tetragonal perovskite strontium hafnium oxide, Rb_Sr, 1-in-8 replacement by r²SCAN => length of lattice vector a 5.776 Å, lattice parameter c 8.284 Å, average nearest-neighbor distance at the 8-coordinate dopant site 2.926 Å, change in cell volume per atom 1.038 %
BNbO4 in F-43m, (110) surface, 8.1 Å film by HISS+SOC => calculated band-gap energy 2.3 eV
Pb3SeTe2 in P4/nmm, no. 129, (110) surface, d_slab = 9.6 Å by PET-OMAD-S (machine-learned potential) => specific surface energy 0.2 J m-2
cadmium palladium telluride (CdPd8Te6) in P1, no. 1, dopants on mutually distant sites by PET-OMat-S (machine-learned potential) => defect–defect interaction energy (negative if attractive) -0.002 eV
HfSn2S2Se4, two-dimensional crystal by LDA => IP 6.1 eV
lanthanum rhodium gold antimonide (La2Rh3AuSb4) in P-4m2, no. 115, neutral Au_Sb (site 3 of 3), 30-atom supercell by GGA-PBEsol => mean density of states in a window of roughly ±0.4 eV centred on EF 0.536 states/eV per atom
LaSeO3F in P21/m, no. 11, (001) surface, d_slab = 13.4 Å by HSE => electron affinity (EA) 0.9 eV
yttrium zinc germanide (Y2Zn3Ge) in Fmmm, no. 69, neutral v_Y (next to 4 Ge and 8 Zn), 36-atom supercell by LDA => mean density of states in a window of roughly ±0.4 eV centred on EF 0.517 states/eV per atom
intermetallic TaSn2 in I4/mcm, no. 140, neutral v_Ta, 24-atom supercell by r2SCAN+rVV10 => mean density of states in a window of roughly ±0.4 eV centred on EF 0.566 states/eV per atom
In3Al2Sb5 in I-4m2, neutral Sb vacancy (next to 2 Al and 2 In), 30-atom cell by GGA-PBEsol (remark: doubtful) => total spin moment ms of the cell 0.332 Bohr magnetons, maximum spin magnetic moment on a single atom 0.034 Bohr magnetons
titanium vanadium germanide (Ti2VGe6) in C222, no. 21, (001) surface, d_slab = 20.0 Å by HSE (remark: doubtful: it includes the strain energy of another functional's geometry) => specific surface energy 1.7 J m-2
niobium manganese germanide (Nb2Mn3Ge) in R-3m, no. 166, neutral Ge_Nb, 24-atom supercell by mBEEF (remark: doubtful) => total spin moment ms of the cell 21.96 Bohr magnetons